{"formula": "ZrCr2Te4", "sg": "C2/m, monoclinic", "xc": "r²SCAN+rVV10", "electrons per atom (filled shells, Cr 3d)": 4.9, "band centre from the Fermi level (filled shells, Cr 3d) [eV]": -2.37, "electrons per atom (filled shells, Zr 4d)": 3.1, "band centre from the Fermi level (filled shells, Zr 4d) [eV]": -2.80, "electrons per atom (filled shells, Te 5s)": 1.8, "band centre from the Fermi level (filled shells, Te 5s) [eV]": -11.79}
{"formula": "Mg4LaGe2", "sg": "P4_2/mnm, tetragonal", "xc": "r²SCAN", "electrons per atom (filled shells, Ge 4p)": 3.9, "band centre from the Fermi level (filled shells, Ge 4p) [eV]": -2.69}
{"formula": "Ga4HgP4Se", "sg": "R3m, rhombohedral", "xc": "r²SCAN", "electrons per atom (filled shells, Hg 5d)": 9.9, "band centre from the valence band top (filled shells, Hg 5d) [eV]": -7.10, "electrons per atom (filled shells, Ga 4s)": 1.0, "band centre from the valence band top (filled shells, Ga 4s) [eV]": -7.54, "electrons per atom (filled shells, Ga 4p)": 1.8, "electrons per atom (filled shells, P 3p)": 3.8}
{"formula": "YCmO4", "sg": "R-3m, rhombohedral", "xc": "r²SCAN", "electrons per atom (filled shells, O 2p)": 4.7, "band centre from the Fermi level (filled shells, O 2p) [eV]": -2.47}
{"formula": "SrMgO2", "sg": "Pnma", "xc": "r²SCAN", "electrons per atom (filled shells, O 2p)": 5.5, "band centre from the valence band top (filled shells, O 2p) [eV]": -1.22}
{"formula": "AlAu14Cr", "sg": "Amm2, orthorhombic", "xc": "r²SCAN", "electrons per atom (filled shells, Cr 3d)": 5.0, "band centre from the Fermi level (filled shells, Cr 3d) [eV]": -1.59, "electrons per atom (filled shells, Au 5d)": 9.7, "band centre from the Fermi level (filled shells, Au 5d) [eV]": -4.50, "electrons per atom (filled shells, Al 3p)": 2.5, "band centre from the Fermi level (filled shells, Al 3p) [eV]": -4.75}
{"formula": "AlFeBi2O6", "sg": "R3, rhombohedral", "xc": "r²SCAN+U", "electrons per atom (filled shells, Al 3p)": 0.6, "band centre from the valence band top (filled shells, Al 3p) [eV]": -4.37, "electrons per atom (filled shells, O 2p)": 5.1, "band centre from the valence band top (filled shells, O 2p) [eV]": -2.65}
{"formula": "Zr5Sb3O", "sg": "P6_3/mcm, hexagonal", "xc": "r²SCAN", "electrons per atom (filled shells, Zr 4d)": 3.2, "band centre from the Fermi level (filled shells, Zr 4d) [eV]": -2.55, "electrons per atom (filled shells, Sb 5s)": 1.4, "band centre from the Fermi level (filled shells, Sb 5s) [eV]": -10.76, "electrons per atom (filled shells, Sb 5p)": 3.5, "band centre from the Fermi level (filled shells, Sb 5p) [eV]": -4.15}
{"formula": "Ru2FeSc3", "sg": "P4/mmm, tetragonal", "xc": "r²SCAN", "electrons per atom (filled shells, Sc 3d)": 1.9, "band centre from the Fermi level (filled shells, Sc 3d) [eV]": -1.85, "electrons per atom (filled shells, Fe 3d)": 6.6, "band centre from the Fermi level (filled shells, Fe 3d) [eV]": -2.66, "electrons per atom (filled shells, Ru 4d)": 7.6, "band centre from the Fermi level (filled shells, Ru 4d) [eV]": -1.85}
{"formula": "WY3O7", "sg": "Cmcm, orthorhombic", "xc": "r²SCAN+U", "electrons per atom (filled shells, Y 4d)": 1.1, "band centre from the valence band top (filled shells, Y 4d) [eV]": -4.15, "electrons per atom (filled shells, W 5d)": 3.2, "band centre from the valence band top (filled shells, W 5d) [eV]": -5.11, "electrons per atom (filled shells, O 2p)": 4.9, "band centre from the valence band top (filled shells, O 2p) [eV]": -3.78}
{"formula": "CdBi4Se7", "sg": "P-3m1, trigonal", "xc": "r²SCAN+rVV10", "electrons per atom (filled shells, Bi 6s)": 2.0, "band centre from the valence band top (filled shells, Bi 6s) [eV]": -10.47, "electrons per atom (filled shells, Bi 6p)": 2.3, "electrons per atom (filled shells, Cd 4d)": 10, "band centre from the valence band top (filled shells, Cd 4d) [eV]": -8.44, "electrons per atom (filled shells, Se 4p)": 4.6}
{"formula": "PdNa3As3", "sg": "C2/m, monoclinic", "xc": "r²SCAN", "electrons per atom (filled shells, Pd 4d)": 9.3, "band centre from the Fermi level (filled shells, Pd 4d) [eV]": -3.03, "electrons per atom (filled shells, As 4s)": 1.7, "band centre from the Fermi level (filled shells, As 4s) [eV]": -10.97, "electrons per atom (filled shells, As 4p)": 3.8, "band centre from the Fermi level (filled shells, As 4p) [eV]": -3.02}